Simulation summary

r2SCAN+rVV10 gives the band of the symmetric Sn-N stretch of N bonded to two C and Sn (mixed with the skeletal bend at N bonded to two C and Sn; one mode per cell) at the reacting site after the step O-SiMe3* + Sn(NMe2)4 → O-Sn(NMe2)3* + SiMe3(NMe2) (earlier: SiMe3(NMe2) binds at O-H and loses NMe2 as HNMe2) on α-cristobalite SiO₂(101) with a single-silanol density of 4.9 nm⁻² (simulation cell of 1.6 nm²) (remark: such values missed their lab check in r2SCAN+rVV10; the product may have lower forms) a harmonic vibrational frequency of 501 1/cm and a vibrational wavenumber in the harmonic approximation with hydrogen exchanged for deuterium of 445 1/cm.